Computed values

- monoclinic Ga₂InAl₃P₃As₃ (Cm): GGA-PBEsol lattice constant a 6.896 Å, lattice constant b 11.95 Å, lattice constant c 6.883 Å
- triclinic TiZrSi₂O₈ (P1): HSEsol (remark: doubtful: it includes the strain energy of another functional's geometry) energy of mixing from TiSiO4 and ZrSiO4 in the C2 structure 4.852 meV/atom
- Cs2Rb2Au7Sn2 (R3m): PET-OMat-S (machine-learned potential) formation energy -0.39 eV/atom
- NiAs-type CrSb (P63/mmc), (10-10) surface, 13.5 Å film: DFT-LDA surface energy 1.39 J/m2